Computed values

Crystal; Symmetry; Case; Functional; Remark; Result; measured
tetragonal MnRh2Sb; I4/mmm; (100) surface, d_slab = 4.1 Å; DFT-HSE06; -; calculated band gap 0.00 eV; -
rhombohedral LaPdAg2In4; R-3m; neutral V_Pd center, supercell size: 32 atoms, reference: pure elements; r2SCAN+D3(BJ)-ATM; -; formation energy 1.19 eV; -
trigonal Hf2ZrTaFe8; P3m1; Y_Hf center (next to 12 Fe, 3 Hf and 1 Ta), 25% Y-doped; PBEsol+DMFT; -; "long-time d-shell moment in the paramagnet (maximum over sites) 1.054 μB; largest equal-time local magnetic moment of any d shell 2.086 μB"; -
monoclinic barium dicarbide (BaC2); C2/c; (010) surface, d_slab = 4.7 Å; PET-OMat-S+D3(BJ) (machine-learned potential); -; surface energy per unit area 0.64 J m-2; -
rhombohedral Ba8Rh3Ag; R-3m; neutral Ba_i center, calculated in a cell of 24 atoms; DFT-r2SCAN; -; largest displacement of a host atom 0.776 angstrom; -
rhombohedral BaAuZnIn; R3m; (11-20) surface, d_slab = 9.1 Å; DFT (LDA); -; density of states N(E) averaged over approximately EF ± 0.2 eV 0.535 states/eV per atom; -
cubic HfFeCo4; F-43m; neutral Co_Hf center, supercell size: 24 atoms, reference: pure elements; DFT-r2SCAN; -; formation energy 1.63 eV; -
chalcopyrite copper aluminium ditelluride; -; -; DFT-r2SCAN; -; "a-axis length 6.042 angstrom; c-axis length 12.01 angstrom"; a = 5.976, c = 11.8 Å (chalcopyrite, 298 K)
Heusler FeCo2Ge; -; Ti_Ge center, 1 out of 8; DFT-r2SCAN; doubtful; "density of states N(E) averaged over approximately EF ± 0.4 eV 0.314 states/eV per atom; spin polarisation in the vicinity of the Fermi level 0.33 %"; -
cubic NbRhCuIn; F-43m; -; HISS; -; "calculated largest energy gap near the Fermi level 0.301 eV; calculated gap between the highest occupied and lowest unoccupied levels 0.301 eV"; -
orthorhombic SrAu2SnSe4; I222; (010) surface, d_slab = 15.8 Å; DFT-r2SCAN; -; calculated band gap 1.41 eV; -
orthorhombic LaAuS2; Pmma; (001) surface, d_slab = 17.3 Å; HISS; -; EA 3.77 eV; -